monoclinic LiErMg3O5 in Cm was studied in the learned potential PET-OMat, at its own relaxed structure and not DFT's, where its volume in a learned potential, at its own relaxed structure equals 10.59 Å³ per atom, its formation energy in a learned potential, at its own relaxed structures equals -2.751 eV per atom and its energy above rivals in a learned potential, at its own relaxed structures equals 65 meV per atom. tetragonal Ca2Cr2Si2C in I4/mmm was studied in the learned potential PET-OMATPES, at its own relaxed structure and not DFT's, where its volume in a learned potential, at its own relaxed structure equals 17.39 Å³ per atom, its formation energy in a learned potential, at its own relaxed structures equals -0.381 eV per atom and its energy above rivals in a learned potential, at its own relaxed structures equals 31 meV per atom.